Computed values

Crystal; Case; Method; Remark; Quadrupole coupling C_Q of ⁷¹Ga [MHz]; Field-gradient asymmetry η
reduced-density amorphous InGaZnO4 (ρ = 4.75 g cm⁻³); Ga atom (bonded to 4 O at 1.83 to 1.88 Å), quenched structure 4, no defects; r2SCAN; "such values missed their lab check; a learned potential made the glass"; 15.5; 0.22